PBEsol predicts that niobium atoms randomly occupying tantalum lattice sites in cubic tantalum (space group Im-3m) (N_defects/N_sites = 12.0/100) has a Fermi-level DOS per atom of 1.2 states/(eV atom).

r2SCAN predicts that an unsupported 1.88-nm-thick nanosheet with (110) faces, made of cubic platinum dialuminide (space group Fm-3m) (9-atomic-layer-thick film) has a Fermi-level DOS per atom of 0.399 states/(eV atom).

r2SCAN gives an unsupported 1.75-nm-thick nanosheet with (001) faces, made of orthorhombic dinickel silicide (space group Pnma) (slab of 30 atomic layers cleaved to leave Ni 0.64 Å above the underlying Si plane on each face) a Fermi-level DOS per atom of 0.475 states/(eV atom).

LDA on PBEsol geometries predicts that amorphous Ti72C18N10 (melt-quenched) (remark: a learned potential made the glass) has a g(EF) of 0.92 states/(eV atom).

r2SCAN on PBEsol geometries gives molybdenum atoms randomly occupying rhodium lattice sites in cubic rhodium metal (space group Fm-3m) (N_defects/N_sites = 12.0/100) a Fermi-level DOS per atom of 1.0 states/(eV atom).

r2SCAN gives an unsupported 1.32-nm-thick nanosheet with (101) faces, made of tetragonal diplatinum silicide (space group I4/mmm) (slab of 12 atomic layers cleaved to leave Pt 0.82 Å above the underlying Si plane on each face) a Fermi-level DOS per atom of 0.337 states/(eV atom).

r2SCAN gives an unsupported 0.62-nm-thick nanosheet with (010) faces, made of orthorhombic titanium disilicide (space group Fddd) (shortest axis: a, longest axis: c, atomic layers: 9, termination: Si on both faces (cut 0.72 Å above the next Ti layer), top-face adsorbate: ordered N, coverage: 4.9 atoms/nm²) (remark: partly reconstructed from the ideal cut) an electronic density of states D(EF) per atom of the conducting material of 0.486 states/(eV atom).

PBEsol on rescaled r2SCAN geometries predicts that an isolated [110] nanowire with a diameter of 2.05 nm, made of cubic gold (space group Fm-3m) (periodic cell containing 55 atoms) has a Fermi-level DOS per atom of 0.298 states/(eV atom).

LDA on PBEsol geometries gives copper atoms randomly occupying molybdenum lattice sites in cubic molybdenum (space group Im-3m) (N_defects/N_sites = 3.0/100) a Fermi-level DOS per atom of 0.59 states/(eV atom).

LDA on PBEsol geometries predicts that palladium atoms randomly occupying copper lattice sites in cubic copper (space group Fm-3m) (N_defects/N_sites = 25.0/100) has a Fermi-level DOS per atom of 0.33 states/(eV atom).

r2SCAN on PBEsol geometries gives zirconium atoms randomly occupying silicon lattice sites in orthorhombic zirconium disilicide (space group Cmcm) (Si-site fraction 18%, overall site fraction 11.8/100) (remark: the lattice partly rebuilt itself on relaxing; a cell changed shape, which a film might not allow) a Fermi-level DOS per atom of 0.41 states/(eV atom).

r2SCAN on PBEsol geometries gives chlorine atoms randomly occupying aluminum lattice sites in tetragonal copper dialuminide (space group I4/mcm) (Al-site fraction 9%, overall site fraction 6.2/100) (remark: the lattice partly rebuilt itself on relaxing) a Fermi-level DOS per atom of 0.29 states/(eV atom).

PBEsol on rescaled r2SCAN geometries gives an isolated [100] nanowire with a diameter of 0.47 nm, made of tetragonal HfAl3 (space group I4/mmm) (D0₂₂ structure, 4 atoms per repeat, Al3Hf) (remark: functionals differ widely on its moments) a Fermi-level DOS per atom of 1.18 states/(eV atom).

PBEsol predicts that randomly placed Cl atoms on Mo sites in Mo3Si (space group Pm-3n) (6.2 per 100 lattice sites, or 8% of the Mo sites) (remark: many defects may have changed form on relaxing) has a Fermi-level DOS per atom of 0.52 states/(eV atom).

LDA on PBEsol geometries predicts that germanium atoms randomly occupying aluminum lattice sites in cubic nickel monoaluminide (space group Pm-3m) (Al-site fraction 50%, overall site fraction 25.0/100) has a Fermi-level DOS per atom of 0.33 states/(eV atom).

RPBE on rescaled r2SCAN geometries gives an isolated [110] nanowire with a diameter of 1.16 nm, made of cubic purple plague (space group Fm-3m) (25-atom Al16Au9 repeat unit) a Fermi-level DOS per atom of 0.447 states/(eV atom).

RPBE on rescaled r2SCAN geometries gives a free-standing 1.91 nm thick (10-10) film of Re (space group P63/mmc) (16 atomic layers, both faces Re-terminated and cut 0.80 Å above the next layer) a Fermi-level DOS per atom of 0.836 states/(eV atom).

RPBE on rescaled r2SCAN geometries predicts that an isolated [111] nanowire with a diameter of 0.56 nm, made of cubic osmium monosilicide (space group Pm-3m) (10-atom Os5Si5 repeat unit) (remark: partly reconstructed from the ideal cut; its moments gain little, and may vanish with more k-points) has a Fermi-level DOS per atom of 0.800 states/(eV atom).

r2SCAN on PBEsol geometries predicts that randomly located aluminum vacancy defects (V_Al) in cubic cobalt aluminide (space group Pm-3m) (defect concentration 6% on the Al sublattice, 2.8 per 100 sites overall, FM starting configuration) (remark: this functional tends to overestimate metals' moments) has a Fermi-level DOS per atom of 0.22 states/(eV atom).

PBEsol on rescaled r2SCAN geometries predicts that an unsupported 2.97-nm-thick nanosheet with (112) faces, made of tetragonal titanium trialuminide (space group I4/mmm) (D0_22 structure, 13 atomic layers thick) (remark: functionals differ widely on its moments) has a Fermi-level DOS per atom of 0.507 states/(eV atom).

RPBE on rescaled r2SCAN geometries predicts that an unsupported 1.16-nm-thick nanosheet with (0001) faces, made of hexagonal IrAl3 (space group P6_3/mmc) (9 atomic planes thick, aluminum outermost on each side, initially 1.32 Å from the aluminum–iridium plane beneath) has a Fermi-level DOS per atom of 0.237 states/(eV atom).

PBEsol predicts that randomly placed Si vacancies in TiSi (space group Pnma) (12.0 per 100 lattice sites, or 24% of the Si sites, begun with parallel moments) (remark: the lattice partly rebuilt itself on relaxing; a cell changed shape, which a film might not allow; not fully relaxed; relaxed without spin) has a Fermi-level DOS per atom of 0.85 states/(eV atom).

RPBE on rescaled r2SCAN geometries gives an unsupported 0.64-nm-thick nanosheet with (010) faces, made of orthorhombic AlCu3 (space group Pmmn) (a shorter than b, 5 atomic layers, Al/Cu-terminated on both faces) a Fermi-level DOS per atom of 0.483 states/(eV atom).

r2SCAN gives an unsupported 1.17-nm-thick nanosheet with (10-10) faces, made of trigonal Al3Pd2 (space group P-3m1) (10-layer slab, Al-terminated on both sides) a Fermi-level DOS per atom of 0.221 states/(eV atom).